Simulation summary

SiC (P3m1), (10-10)-plane biaxial strain: +2.4% / PET-MAD-S 1.6 (machine-learned potential) / E_strained − E_unstrained: 17.77 meV per atom / average in-plane stress (σxx + σyy)/2 (tensile > 0): 11.21 GPa
AsSbSTe2, ultrathin sheet, ε_biax = +3% in plane / LAK / computed Eg^dir: 0.974 eV
Zn3MgO4 (P3m1), (0001)-plane biaxial strain: -3% / rigid-ion Morse (force field) / E_strained − E_unstrained: 12.94 meV per atom / average in-plane stress (σxx + σyy)/2 (tensile > 0): -6.170 GPa
Cs2SiCl2F4 (I4/mmm), (110)-plane biaxial strain: -1% / LDA / computed Eg^dir: 5.127 eV